First-principles data

heavily doped SiGe (F-43m) with 0.926% substitution of Ge by Sb ([Sb] = 2.2×10²⁰ cm⁻³), periodically doped ordered alloy, neutral impurities, r2SCAN cell parameters from before doping, excluding SOC; LAK on r2SCAN geometries (remark: not checked against measurements); Fermi level above the conduction band edge: 0.103 eV
monoclinic IGZO (P2/m, No. 10), W at the In position, ordered cation arrangement, at the In site with 6 O nearest neighbours, mean distance 2.19 Å, net magnetization 0 μB in charge state +3 and 1 μB in charge state +2; HISS (remark: such values missed their lab check); relaxation energy (charge +3, from the geometry of charge +2): 1.21 eV; Huang Rhys factor (charge +3, from the geometry of charge +2): 56; effective phonon energy (charge +3, along the +3/+2 configuration coordinate): 18 meV; relaxation energy (charge +2, from the geometry of charge +3): 1.31 eV; Huang Rhys factor (charge +2, from the geometry of charge +3): 66; effective phonon energy (charge +2, along the +3/+2 configuration coordinate): 17 meV
MoSi2 (I4/mmm), free-standing 0.91 nm thick (110) film, 4 atomic layers; RPBE on rescaled r2SCAN geometries (remark: this method missed its lab check on elements' work functions); work function: 4.05 eV
bare bixbyite In2O3(111), reaction SiMe3(NMe2) → SiMe3* + NMe2* (dissociative adsorption), 1.78 nm² supercell; r2SCAN+rVV10; Si-O distance at the transition state (a bond that the reaction forms): 1.83 Å; N-In distance at the transition state (a bond that the reaction forms): 2.18 Å; Si-N distance at the transition state (a bond that the reaction breaks): 2.34 Å; lower bound on the transition state's imaginary frequency: 134 cm-1
wet-etch step in which H$_3$PO$_4$ in water breaks the Ge-O bond of Ge(OH)$_2$F-OSiH$_3$ (cluster model of the oxide formed on SiGe), 3 extra explicit H2O, [etchant] = 1 M, associative pathway; r2SCAN-D4/SMD//B3LYP-D4 (remark: this method missed its lab check); Gibbs energy of the reactant complex relative to the separated reactants (25 °C): 7.0 kJ/mol; Gibbs energy of the first transition state relative to the separated reactants (Ge-O forms, 25 °C): 16.8 kJ/mol; Gibbs energy of the first intermediate relative to the separated reactants (adduct, 25 °C): -14.8 kJ/mol; Gibbs energy of the second transition state relative to the separated reactants (H transfer, 25 °C): 2.8 kJ/mol; Gibbs energy of the second intermediate relative to the separated reactants (adduct, 25 °C): 6.1 kJ/mol; Gibbs energy of the third transition state relative to the separated reactants (Ge-O breaks, 25 °C): 35.7 kJ/mol
the reaction BN* → B* + N* on Ir(111); harmonic transition-state theory on optB88-vdW//rev-vdW-DF2 (remark: the same calculation in rev-vdW-DF2 missed its lab check on barriers); log10 of the forward rate constant in s⁻¹ (200 °C): 1.7; log10 of the forward rate constant in s⁻¹ (300 °C): 3.7; log10 of the forward rate constant in s⁻¹ (400 °C): 5.0; log10 of the backward rate constant in s⁻¹ (300 °C, per site at unit coverages): 0.7
solid Zr(thd)3(NO3), molecular crystal, space group P-1, 2 formula units per primitive cell, hypothetical packing copied from the Hf analogue, an ordered model of a disordered crystal; r2SCAN-D4//rev-vdW-DF2 (remark: the same calculation in rev-vdW-DF2 missed its lab check on differences between like compounds); static sublimation energy (no vibrations): 146.6 kJ/mol; sublimation enthalpy at 298 K (estimated as the static energy minus 2RT): 141.6 kJ/mol; D4 dispersion part of the static sublimation energy: 108.9 kJ/mol
a single Ru adatom on Ru(0001) with Pb in a quarter of its top layer; transition-state theory on RPBE with PBEsol's prefactor (remark: not checked against measurements; the adatom is metastable, as it's lower once it enters or rearranges the surface; the added element's arrangement is assumed); rate per path of hopping in the easiest direction (25 °C): 2.4e-07 s⁻¹; rate per path of hopping in the easiest direction (100 °C): 0.0017 s⁻¹; rate per path of hopping in the easiest direction (250 °C): 45 s⁻¹; rate per path of hopping in the easiest direction (400 °C): 12000 s⁻¹
elementary step SiBr$_2$I* → SiBr$_2$* + I* over the silicon-terminated (021) facet of C49-phase TiSi$_2$ (axis convention a < c < b); harmonic transition-state theory on rev-vdW-DF2 (remark: this method missed its lab check on barriers; a lower path, on which other bonds change too, may exist; the barrier may be far too high, as the path may not begin at the reactant's lowest pose); log10 of the backward rate constant in s⁻¹ (300 °C, per site at unit coverages): 3.5
α-cristobalite SiO2(101) with 4.9 F per nm², etch step (*O)3SiF + HF(g) + H2O(g) → (*O)2SiF2 + *OH + H2O(g) (HF breaking the Si-O back bond, with H2O as the proton's relay), 1.63 nm² cell; HSE06-D3(BJ)//r2SCAN+rVV10 with a ωB97M-V cluster correction (remark: not checked against measurements); co-adsorption energy of both molecules before reaction (negative if bound): -0.79 eV; reaction energy (from the separated reactants to the separated products): 0.15 eV; reaction energy (from the separated reactants to the adsorbed products, before desorption): -0.43 eV
gas-phase ligand exchange Mo(CH2CHCH2)Cp(CO)2 + SiH2Cl2 → MoCpCl(CO)2 + SiH2ClCH2CHCH2; PW6B95-D3(BJ)//ωB97X-D3(BJ) (remark: not checked against measurements; part of the path wasn't followed, so the barrier may be higher); activation enthalpy at 298 K (from separated reactants, singlet path): 143.7 kJ/mol
non-crystalline Si$_3$N$_4$ with areal densities of 4.3 F and 4.3 NH per square nanometre, reaction Mo(CO)6 → MoC6O6* (in which the surface's Si-N bond parts), surface cell area 1.16 nm²; r2SCAN+rVV10 (remark: not checked against measurements; its edge-sharing tetrahedra may be unusually reactive; one patch of a glass that a learned potential made; the slab has a lower form); reaction energy (from the separated reactants to the adsorbed products): -0.46 eV
H–Si(100)(2×1) with one Si–H bond per dimer atom, Ni atom (in C10H10Ni; bonded to 8 C) of reacted NiCp2 (inserted into a surface Si-Si bond), adsorption density 0.85 nm⁻²; r2SCAN on r2SCAN+rVV10 geometries (remark: other products may be lower); Bader charge of Ni (ground state): 0.56 e; Bader charge of Ni (with the core hole, counting its charge): 0.63 e; adsorbate's gain of Bader electrons with the core hole (which overstates the charge transfer): 0.29
substitutional N at the O site in amorphous Ga$_2$O$_3$, at an O position whose bonds to Ga were 1.86, 1.94, 2.05 and 2.08 Å long before the defect was created; HISS (remark: a learned potential made the glass; not checked against measurements, and a related check on crystals missed; a single hole may be bound too weakly; one site in one model); transition level below conduction band (+1/0): 1.64 eV; transition level below conduction band (0/-1): 2.00 eV; transition level above valence band (+1/0): 3.04 eV; transition level above valence band (0/-1): 2.68 eV
2H-WS2 (P63/mmc) with As on 1.56% of the S sites (5.7×10²⁰ cm⁻³), bulk layered crystal, periodic array of neutral dopants, at the undoped r2SCAN+rVV10 lattice, no spin-orbit coupling; HSE06 on r2SCAN+rVV10 geometries (remark: this method missed its lab check); optical effective mass (undoped host with as many holes in rigid bands): 0.715 m_e; unscreened plasma energy (undoped host with as many holes in rigid bands): 1.05 eV
a free-standing (011) film of 8 cation layers cut from polar orthorhombic (Pca21) ZrO2, polar axis c, with 3 NH3 taken up on each face per 38 Å² cell; r2SCAN+rVV10 (remark: not checked against measurements; includes the effect of the field from its faces' net charge; it may have no barrier to the lower form; only metastable); excess stress per face along the cell's 5.27 Å edge (positive if tensile): -1.68 N/m; excess stress per face perpendicular to the cell's 5.27 Å edge (positive if tensile): -1.09 N/m; magnitude of the shear excess stress per face along the cell's 5.27 Å edge: 0.16 N/m
amorphous ternary oxide containing indium and zinc in a mole ratio of 1 to 1, O atom (of a hydroxyl; neighbours Zn at 2.05 Å (which has 4 O), In at 2.11 Å (4 O); H at 0.977 Å; 0.98 Å from the defect) at an O vacancy holding two H (charge +2; as one H on metal and a hydroxyl; the missing O was bonded to 4 In; nearest metals In at 1.9 Å, In at 2.2 Å, In at 2.3 Å, In at 2.3 Å and Zn at 3.5 Å); HSE06 ΔSCF on r2SCAN geometries (remark: a learned potential made the glass; without the cell's charged background, about 0.2 eV higher per unit of positive charge); core-level O 1s binding-energy shift (relative to its element's mean in the defect-free film): 1.92 eV
wurtzite GaN:Sc with 25% cation substitution and Sc columns running along the c axis, σ = 0, Ga$_{36}$Sc$_{12}$N$_{48}$ cell, lowest unconstrained +P → −P path found for 48 f.u.; DFT (PBEsol) (remark: not checked against measurements); switching barrier: 91.5 meV per formula unit
Ni(CO)$_3$ + C$_2$H$_4$ dissociation channel of the isolated Ni(C$_2$H$_4$)(CO)$_3$ molecule; PBE0-D3(BJ)//ωB97X-D3(BJ) (remark: not checked against measurements); bond dissociation energy at 0 K: 0.70 eV
a-In–Ga–Zn–O with cation ratio In:Ga:Zn = 2:1:2, O atom (bonded to 3 In and 1 Zn at 1.97 to 2.32 Å), quenched structure 2, no defects; r2SCAN with semicore states (remark: such values missed their lab check; a learned potential made the glass); quadrupole coupling C_Q of ¹⁷O: -1.11 MHz
gas-phase dissociative electron attachment e⁻ + AlMe(SiH3) → AlMe + SiH3⁻; PBE0-D3(BJ)//ωB97X-D3(BJ) (remark: not checked against measurements); thermochemical threshold energy at 0 K: 0.28 eV
wurtzite GaN doped with 8.33% Sc on the cation sites, (0001) thin film, 0% epitaxial strain, one Ga$_{44}$Sc$_4$N$_{48}$ SQS supercell, lowest unconstrained path found for ferroelectric switching of 48 f.u.; DFT (PBEsol) (remark: not checked against measurements); switching barrier: 102.7 meV per formula unit
gas-phase reaction [In(CF3)3]2 → 2 In(CF3)3; r2SCAN-D4//PBE0-D3(BJ) (remark: the dimer is a loose pair); dissociation enthalpy at 298 K: 82.3 kJ/mol
dissociative (e,2e) reaction of gas-phase CCl$_2$Br leading to neutral CCl$_2$ and the Br⁺ ion; B2GP-PLYP-D3(BJ)//ωB97X-D3(BJ) (remark: not checked against measurements); thermochemical threshold energy at 0 K: 13.94 eV
restructured bare (001) surface of monoclinic HfO$_2$ following exchange of 5.7 oxygen atoms per nm² for 2 Cl apiece, 1.05 nm² supercell; r2SCAN+rVV10 (remark: a rebuilt layer, which a real surface needn't reach; from a provisional projection); mean ICOHP of the intact back bonds to O before the modification (lifted surface Hf bonded to 4 Cl of the added atoms): -6.96 eV; mean ICOHP of the intact back bonds to O after the modification (lifted surface Hf bonded to 4 Cl of the added atoms): -7.30 eV
elementary step CpAl(CH$_3$CH(CH$_2$)CH$_3$)2* → CpAl(CH$_3$CH(CH$_2$)CH$_3$)* + CH$_3$CH(CH$_2$)CH$_3$* over NiAl(110) with mixed Al/Ni termination; harmonic transition-state theory on rev-vdW-DF2 (remark: this method missed its lab check on barriers; the saddle has no imaginary mode on a rigid slab); log10 of the forward rate constant in s⁻¹ (200 °C): 11.1; log10 of the forward rate constant in s⁻¹ (300 °C): 11.3; log10 of the forward rate constant in s⁻¹ (400 °C): 11.4; log10 of the backward rate constant in s⁻¹ (300 °C, per site at unit coverages): 8.8; log10 of the reaction probability per collision from the gas (300 °C): 0.0
an isolated pair of neutral Mn and Sr atoms, lowest electronic state found, the interaction energy over the bare nuclei's repulsion; scalar-relativistic r2SCAN (remark: not checked against measurements); screening function (2 Å apart): 0.000262; screening function (2.2 Å apart): 0.000164; screening function (2.4 Å apart): 0.000114; screening function (2.6 Å apart): 4.53e-05; screening function (2.8 Å apart): -9.21e-06; screening function (3 Å apart): -3.37e-05
gas-phase reaction PH2(OEt) → PH2(OH) + C2H4; transition-state theory on r2SCAN-D4//PBE0-D3(BJ) (remark: not checked against measurements); log10 of the high-pressure rate constant in s⁻¹ (200 °C): -12.3; log10 of the high-pressure rate constant in s⁻¹ (300 °C): -7.7; log10 of the high-pressure rate constant in s⁻¹ (400 °C): -4.4
ZrO$_2$ in the polar orthorhombic Pca2_1 structure with Y replacing 3.12% and Ga replacing 3.12% of the cations, charge-balanced by vacancies on 1.56% of the O sites, zero stress, single Zr$_{30}$YGaO$_{63}$ SQS, single domain, axis 1 ∥ long axis, axis 3 ∥ P (fluorite reference); r2SCAN+rVV10 (remark: not checked against measurements); elastic constant C11: 342 GPa; elastic constant C22: 385 GPa; elastic constant C33: 381 GPa; elastic constant C23: 130 GPa; elastic constant C13: 108 GPa; elastic constant C12: 144 GPa
GaMe3 adsorbed on GaN(0001), with OH on three in four of the top Ga atoms and H2O on the rest, adsorbed as the whole molecule, 0.95 per square nanometre; RPBE-D3//r2SCAN+rVV10 (remark: not checked against measurements; the slab has an unscreened polarization field; the surface is metastable, as it has a lower form; a bond of the surface opens); adsorption energy (negative if bound): -0.62 eV
aqueous cleavage of the Si-Sb bond of SiH2(OH)-SbH2 (a cluster model of antimony-doped silicon) by OH⁻, 3 extra explicit H2O, [etchant] = 1 M, associative pathway; ωB97M-V/C-PCM//B3LYP-D4 (remark: this method missed its lab check); Gibbs energy of the reactant complex relative to the separated reactants (25 °C): -16.5 kJ/mol; Gibbs energy of the first transition state relative to the separated reactants (Si-O forms, 25 °C): 34.8 kJ/mol; Gibbs energy of the first intermediate relative to the separated reactants (adduct, 25 °C): -14.8 kJ/mol; Gibbs energy of the second intermediate relative to the separated reactants (with the bond broken and a new group on the center, 25 °C): -70.7 kJ/mol; Gibbs energy of the third transition state relative to the separated reactants (H transfer, 25 °C): -30.2 kJ/mol; Gibbs energy of the product complex relative to the separated reactants (25 °C): -75.2 kJ/mol
Hf$_{0.5}$Zr$_{0.5}$O$_2$ in the polar orthorhombic Pca2_1 structure with La replacing 6.25% and Ce replacing 3.12% of the cations, charge-balanced by vacancies on 1.56% of the O sites, zero stress, single Zr$_{15}$Hf$_{14}$La$_2$CeO$_{63}$ SQS, single domain, axis 1 ∥ long axis, axis 3 ∥ P (fluorite reference); r2SCAN+rVV10 (remark: not checked against measurements); elastic constant C11: 350 GPa; elastic constant C22: 364 GPa; elastic constant C33: 369 GPa; elastic constant C23: 127 GPa; elastic constant C13: 116 GPa; elastic constant C12: 138 GPa